With SevenNet-0 (machine-learned potential), we obtain for Sn6AuNi (space group R-3) a bulk elastic modulus of 58 GPa.
Calculations on Mn5Al2 (space group R-3m) with SevenNet-0 (machine-learned potential) yield a bulk elastic modulus of 122 GPa.